Computed values

* Ag2In, (001) film, about 12 Å thick ({0001} on the underlying hexagonal axes), with Ga for the outermost In: DFT-PBEsol work function 4.47 eV
* NaLi₂InF₆ [R3], Li_Na× center, 40-atom simulation cell, with respect to the elemental phases: vdW-DF2 (remark: doubtful: it includes the strain energy of another functional's geometry) formation energy -0.38 eV
* ilmenite magnesium titanate, Ca_Mg center, 1 of 14 replaced: hybrid DFT (HSE06) substitution energy -0.25 eV
* Sc₂InS [R3̄m]: DFT-PBEsol elastic constant C13 61.85 GPa, elastic constant C33 139.9 GPa, elastic constant C44 58.85 GPa, Poisson's ratio (Hill average) 0.262, longitudinal speed of sound in a polycrystal 5.448 km/s, transverse speed of sound in a polycrystal 3.093 km/s
* antimony thiophosphate [C222₁]: DFT-PBEsol hole mass (harmonic mean over directions) 0.818 m_e
* Pd₄AuZn₅ (110) [P4/mmm], t_film = 8.1 Å: hybrid DFT (HSE06) calculated band gap 0.00 eV
* NiCu₅Al₆ (010) [Cmmm], t_film = 12.3 Å: DFT (r2SCAN) (remark: doubtful: the k-mesh, or the interpolation on it, may be too coarse) work function 4.63 eV
* MgIn₂Bi [P4/mmm], V_Bi× center, 32-atom simulation cell, with respect to the elemental phases: DFT (LDA) (remark: doubtful: it includes the strain energy of another functional's geometry) formation energy 1.20 eV
* Ta₂NbCN₂ [P3m1], B_N center (next to 6 Ta), 1 of 8 replaced: r²SCAN+rVV10 density of states within about 0.4 eV of the Fermi level 0.497 states/eV per atom
* MoBiO4 [Pnc2], (010) surface, 8.1 Å film: DFT-PBEsol density of states within about 0.2 eV of the Fermi level 0.363 states/eV per atom, spin polarisation near the Fermi level 14.92 %
* Fe5Al8 [I-43m], Co substituting for Al (11-fold site), 1 in 16: HSEsol density of states within about 0.4 eV of the Fermi level 0.292 states/eV per atom, spin polarisation near the Fermi level -26.74 %, net spin moment of the cell 21.79 μB, largest spin moment on one atom 2.829 μB
* HfSn₃S₆Se₂ [Pm], V_Sn× center (next to 2 S and 4 Se), 24-atom simulation cell, with respect to the elemental phases: optB86b-vdW (remark: doubtful: it includes the strain energy of another functional's geometry) formation energy 3.38 eV